DFT results

formula & symmetry & system & method & remark & highest optical phonon frequency at Γ [cm⁻¹] \\
\hline
orthorhombic ordered InAs$_{0.6}$Sb$_{0.4}$ & Imm2, #44 & - & PET-MAD-S 1.6 (machine-learned potential) & without LO-TO splitting & 216 \\
YPt2In & Fm-3m & - & SevenNet-0 (machine-learned potential) & without LO-TO splitting & 140 \\
Mn2B & I4/mcm & on the lattice of Co2B & CHGNet 0.3.0 (machine-learned potential) & without LO-TO splitting & 477 \\
tetragonal CdFr$_2$H$_4$ & I4/mmm, #139 & constrained to the Fr$_2$MgH$_4$ lattice & PBEsol & without LO-TO splitting & 1063 \\
cubic InScMgCa & F$\bar{4}$3m, #216 & - & r2SCAN & without LO-TO splitting & 231 \\
tetragonal Cu$_3$Ta & I4/mmm, #139 & constrained to the TaNi$_3$ lattice & EAM (force field) & without LO-TO splitting & 300 \\
cubic InFe$_2$Nb & Fm$\bar{3}$m, #225 & +2% isotropic strain within the (110) plane & MACE-MPA-0 (machine-learned potential) & without LO-TO splitting & 198 \\
tetragonal Al$_4$FeMn$_3$ & P4/mmm, #123 & +1.5% isotropic strain within the (110) plane & SevenNet-0 (machine-learned potential) & without LO-TO splitting & 293 \\